DFT results

Crystal; Symmetry; System; Method; Remark; Result
AuAl2; Fm-3m; free-standing 1.17 nm diameter [100] nanowire, 36 atoms per repeat, as Al24Au12; r2SCAN meta-GGA; partly reconstructed from the ideal cut; density of states at the Fermi level 0.637 states/(eV atom)
TiSi₂ (titanium disilicide); #70; tungsten atoms randomly occupying titanium lattice sites, 6.2 per 100 lattice sites, or 19% of the Ti sites; DFT (PBEsol); -; density of states at the Fermi level 0.23 states/(eV atom)
NiSi₂ (nickel disilicide); #225; cobalt atoms randomly occupying nickel lattice sites, 2.9 per 100 lattice sites, or 9% of the Ni sites; LDA on PBEsol geometries; -; density of states at the Fermi level 0.25 states/(eV atom)
Sc2Al; P63/mmc; randomly placed Al atoms on Sc sites, 5.9 per 100 lattice sites, or 9% of the Sc sites; DFT (PBEsol); -; density of states at the Fermi level 1.0 states/(eV atom)
PtAl₂ (platinum dialuminide); #225; freestanding nanowire (growth direction [100], diameter 0.47 nm), 6 atoms per repeat, as Al4Pt2; PBEsol + non-self-consistent spin-orbit coupling on rescaled r2SCAN geometries; -; density of states at the Fermi level (broadened, with the Fermi level inside its gap) 0.434 states/(eV atom)
RuAl; Pm-3m; randomly placed Zr atoms on Al sites, 11.8 per 100 lattice sites, or 24% of the Al sites; LDA on PBEsol geometries; -; density of states at the Fermi level 0.78 states/(eV atom)
WC (tungsten monocarbide); #187; titanium atoms randomly occupying tungsten lattice sites, 11.8 per 100 lattice sites, or 24% of the W sites; LDA on PBEsol geometries; -; density of states at the Fermi level 0.52 states/(eV atom)
PdSi (palladium monosilicide); #62; freestanding 1.21-nm-thick (010)-oriented thin film, 7 atomic layers; RPBE on rescaled r2SCAN geometries; -; density of states at the Fermi level 0.370 states/(eV atom)
structurally amorphous Ru₂₄Ta₃₆N₄₀; -; melt-quenched; DFT (PBEsol); "not fully relaxed; a learned potential made the glass"; density of states at the Fermi level 0.40 states/(eV atom)
structurally amorphous Ru₅₄Mo₃₆N₁₀; -; melt-quenched; r2SCAN on PBEsol geometries; a learned potential made the glass; density of states at the Fermi level 0.76 states/(eV atom)
amorphous Ru60Al15C25; -; melt-quenched; r2SCAN on PBEsol geometries; "some light atoms bonded to each other; not fully relaxed; a learned potential made the glass"; density of states at the Fermi level 0.65 states/(eV atom)
Cu₂Al₃; #164; chemical (antisite) disorder, long-range order parameter 0.00, where 1 is ordered and 0 random; r2SCAN on PBEsol geometries; "the lattice partly rebuilt itself on relaxing; a cell changed shape, which a film might not allow; not fully relaxed"; "density of states at the Fermi level 0.28 states/(eV atom); energy above the perfect crystal 0.142 eV/atom"